Computed values

HSE06 predicts that Co2Ag2Sn3 (Amm2) (remark: doubtful: it includes the strain energy of another functional's geometry) has an energy of formation of 0.22 eV per atom.
DD-r²SCANH predicts that C2H8N6NiS2 (P21/c) (4 GPa) has a calculated band gap of 4.50 eV.
HSE12s gives Heusler MnPd2Sn a density of states within about 0.2 eV of the Fermi level of 0.293 states/eV per atom, a spin polarisation near the Fermi level of -6.77 % and a largest spin moment on one atom of 4.494 μB. Experimentally, MnPd2Sn (Fm-3m) has an ordered moment of 4.2 μB (for Mn).
PBEsol predicts that ZrRuCoGe (F-43m) has a volume of 14.3 Å³ per atom.
LDA predicts that MnFe2Al3 (Cmmm) (2 GPa) has a net moment of 0.49 μB per atom.
r²SCAN+rVV10 predicts that CO2 (Pnma) has a mean electron mass of 0.73 electron masses.
BEEF-vdW predicts that YHf2Al4 (I4/mmm) (+1.6% biaxial strain in the (001) plane) (remark: doubtful: the average over energy may be far from the value at the Fermi level itself, and can even change the other way) has a density of states within about 0.2 eV of the Fermi level of 0.826 states/eV per atom.
PBEsol+U+SOC gives M-GdNbO4 (biaxially strained by +1% in the (001) plane) a net moment of 1.16 μB per atom.
PBEsol gives HfRhCuZn (I-4m2) an energy of formation of -0.44 eV per atom.
r²SCAN+SOC gives MgCrRh2 (P4/mmm) a net moment of 0.64 μB per atom.
r²SCAN predicts that Ti4Mn3Rh (P4/mmm) (-4.5% uniaxial strain along [110]) has a uniaxial stress, positive in tension of -8.828 GPa.
HSE06 gives Mg3STe2 (P3m1) an energy of formation of -1.15 eV per atom.
Stillinger-Weber (force field) predicts that Cd3Zn4S3Te4 (R3m) (remark: without LO-TO splitting) has a top optical phonon of 425 cm⁻¹.
HSE06 gives Sr2SnH8 (C2/m) (+1% biaxial strain in the (001) plane) a lattice constant a of 9.981 Å, a lattice constant b of 7.611 Å, a lattice constant c of 4.599 Å, a density of 3.051 g/cm³, a mean distance to the nearest neighbour of 2.054 Å and a shortest distance from H to its first shell of neighbours of 1.781 Å.
r²SCAN gives WTi2Al3 (Amm2) (uniaxial strain ∥ [001]: +1.2%) a density of states within about 0.2 eV of the Fermi level of 0.629 states/eV per atom, an energy relative to the unstrained cell of 0.801 meV/atom and a uniaxial stress, positive in tension of 1.535 GPa.
r²SCAN+D3(BJ) gives CaAt2 (P-3m1) (+3% biaxial strain in the (0001) plane, other dimensions held) a hole mass (harmonic mean over directions) of 0.613 m_e, an energy relative to the unstrained cell of 8.367 meV/atom and a mean in-plane stress, positive in tension of 0.988 GPa.